Computed values

PET-OMAD-S (machine-learned potential) run on Ti2NbCN2 in P3m1, B substituting for C, 1 in 4 finished: substitutional energy = 0.68 eV
HSE06 hybrid DFT run on K2NiF4-type Sr2VO4(001), slab thickness = 12.6 Å finished: net magnetic moment μ = 0.14 μB per atom
DFT (PBE) run on magnesium aluminate in #141 finished: lattice parameter a = 5.774 Å, c = 8.165 Å
WC run on fcc lanthanum finished: average DOS within approximately ±0.2 eV of the Fermi level = 1.929 states/eV per atom, ⟨v_F⟩ = 3.948 10⁵ m/s
DFT (PBEsol) run on Sc4GaN5(110) in #12, slab thickness = 5.9 Å finished: ⟨d_NN⟩ = 1.995 Å, distance between the top and bottom atomic planes of the slab = 5.055 Å, shortest interatomic distance = 1.883 Å
DFT-LDA run on La4Se3O4 in #38, V_Se^{×} center (5-fold site), 33-atom host supercell, chemical potentials taken from the elemental phases (remark: doubtful: it includes the strain energy of another functional's geometry) finished: ΔE_f = 1.00 eV
DFT (PBE) run on NbVO5(010) in #8, slab thickness = 9.2 Å finished: electron affinity (EA) = 5.13 eV
DFT (PBEsol) run on stishovite (SiO2) in P42/mnm, (101) surface, 4.5 Å film finished: ionization potential = 7.59 eV [expt.: SiO2 (amorphous): ionisation energy 9.4 eV]